When V6MnGe [Pm-3] is calculated with r²SCAN, the calculated density is 6.87 g/cm3, the ΔE vs. competing phases is 28 meV/atom, the E_coh is 4.62 eV per atom and the density of states at the Fermi level is 0.76 per eV per atom. We ran band alignment in G0W0 (on r2SCAN's bands) on the (110) surface plane of lead tin telluride Pb3SnTe4 [P4/mmm, #123] and found that its quasiparticle ionisation energy (IE) from G_0W_0 is 4.71 eV and its one-shot GW electron affinity at the most stable facet is 4.01 eV. When Cd2Si2AsP3 [P-4] is calculated with HSE, the calculated direct gap E_g^dir is 1.88 eV. We ran the study of doping limits (r2SCAN+rVV10, against HSE06's band edges) on Ba5P4 [Cmce] and found that its n-type dopability limit below the conduction-band minimum (CBM) is 0.30 eV and its p-type Fermi-level pinning energy above the valence-band maximum is -0.13 eV. We ran r2SCAN+rVV10 on intermetallic Co3Pd5 [Cmmm, #65] and found that its G-modulus is 76 GPa and its Young's modulus of elasticity is 202 GPa. We ran HSE on the sodium zinc rhodium oxide Na2ZnRhO4 [P2/c, #13] (remark: the magnetic order is undecided) and found that its net spin moment is 0.00 Bohr magnetons per atom. When Cu9Al27As17PSe18 (100) [Pmm2, #25] is calculated with r²SCAN, the surface energy γ is 0.76 J m-2. We ran r²SCAN on intermetallic NbRh7 [Fm-3m, #225] and found that its calculated density is 11.97 g/cm3, its ΔE vs. competing phases is 31 meV/atom, its E_coh is 5.82 eV per atom and its density of states at the Fermi level is 0.97 per eV per atom. We ran r²SCAN on intermetallic TaPd12In3 (241) [Cmmm, #65] and found that its electron work function is 4.68 eV. We ran r²SCAN on V3Si2O8 (102) [P21/c, #14] and found that its surface energy γ is 1.04 J m-2. We ran HSE on the silver cadmium indium selenide AgCd2InSe4 [I-42m, #121] and found that its net spin moment is 0.00 Bohr magnetons per atom. We ran r²SCAN on Cu2CdGeTeSe3 (100) [Cm, #8] (remark: may be polar) and found that its surface energy γ is 0.43 J m-2. We ran r²SCAN on Sc4ZrN4 [R-3m] and found that its equilibrium crystal shape (ECS) elongation is 1, its flatness of the equilibrium crystal habit is 1.09, its proportion of the equilibrium particle surface occupied by the dominant facet type is 83 %, its average surface energy γ_avg of the Wulff particle is 1.412 J m-2, its ΔE_f (5 nm particle) is -1.734 eV per atom and its Wadell sphericity of the Wulff polyhedron is 0.84. We ran r²SCAN on Mn3CuAl4 [Pmmm] and found that its formation energy per atom is -0.29 eV per atom. When FeGa3 (iron trigallide) [P42/mnm, #136] is calculated with r²SCAN, the bulk modulus K is 118 GPa. We ran r²SCAN on copper at an interstitial site in double perovskite neodymium magnesium titanate (remark: in a cell of 20 atoms) and found that its binding energy of a single interstitial Cu atom is -4.79 eV and its volume occupied by a single inserted Cu atom is 18.4 Å³. We ran HSEsol on orthorhombic ZnSnN2 [Pna21] and found that its net spin moment is 0.00 Bohr magnetons per atom. We ran r²SCAN on interstitial Br in Hf2TaC2 [C2/c] and found that its binding energy of a single interstitial Br atom is -1.63 eV, its volume occupied by a single inserted Br atom is 16.8 Å³ and its Br-induced change in net cell magnetic moment (one atom added) is 0.00 Bohr magnetons. When intermetallic TiCo4Be3 [P4/mmm, #123] is calculated with r²SCAN, the net spin moment is 0.00 Bohr magnetons per atom. We ran r²SCAN on the (011) surface of Y2HfCu4Ge4 [Immm] (remark: on (011), with the saddle 0.01 eV below the gas) and found that its ΔE‡_diss from NH3(g) (r²SCAN) is 0.00 eV. We ran r2SCAN+rVV10 on intermetallic LiAl5 (20-21) [P6/mmm, #191] and found that its electron work function is 4.11 eV. When MgNb2O6 (magnesium niobate) [C2/m, #12] is calculated with r²SCAN, the equilibrium crystal shape (ECS) elongation is 1.12, the flatness of the equilibrium crystal habit is 1.249, the proportion of the equilibrium particle surface occupied by the dominant facet type is 36 %, the average surface energy γ_avg of the Wulff particle is 0.78 J m-2, the ΔE_f (5 nm particle) is -2.839 eV per atom and the Wadell sphericity of the Wulff polyhedron is 0.90. We ran a learned potential, quasi-harmonic to first order, on a structure that the potential relaxed and DFT didn't on FeB-type hafnium monosilicide and found that its mean linear thermal expansivity at room temperature calculated with a machine-learned force field (MLFF) is 7.3 ppm/°C, its mean linear thermal expansion coefficient from 300 to 1000 K predicted by a machine-learning potential is 7.9 ppm/°C, its MLIP-predicted mode-averaged Gruneisen parameter at room temperature is 1.58, its thermal pressure coefficient αK_T at room temperature (MLIP) is 3.41 MPa/K, its α_a(300 K) from a machine-learned interatomic potential is 7.5 ppm/°C and its b-axis CTE at room temperature (ML potential) is 7.9 ppm/°C. When the strontium copper oxide Sr4Cu2O7 [C2/m, #12] is calculated with r²SCAN, the calculated density is 5.46 g/cm3, the ΔE vs. competing phases is 38 meV/atom, the E_coh is 4.84 eV per atom and the density of states at the Fermi level is 0.13 per eV per atom. When the iron gallium boride Fe6Ga2B [P-62m, #189] is calculated with r²SCAN, the net spin moment is 1.67 Bohr magnetons per atom. When LiNiVO4 (lithium nickel vanadate) [P4322, #95] is calculated with HSE (remark: the magnetic order is undecided), the net spin moment is 0.00 Bohr magnetons per atom. When ScZn15Ge16P32 [I-4, #82] is calculated with HSE, the calculated energy gap is 0.30 eV. We ran r²SCAN on the (110) surface plane of lanthanum silicide La5Si4 [P41212, #92] and found that its surface energy γ is 0.93 J m-2. We ran GGA-PBEsol on intermetallic HfZn2Al [P4/mmm, #123] and found that its formation energy per atom is -0.34 eV per atom. We ran r²SCAN on CdTiTeO6 [P312, #149] (remark: no self-trapped carrier was found) and found that its electron self-trapping energy is 0.00 eV and its electron self-trapping energy at a metal or metalloid site is 0.00 eV. We ran r2SCAN+rVV10 on Zr2TiN3 [Immm] and found that its net spin moment is 0.00 Bohr magnetons per atom. When Rb4BiSb(IO3)10 [C2, #5] is calculated with r2SCANh, the calculated energy gap is 4.00 eV.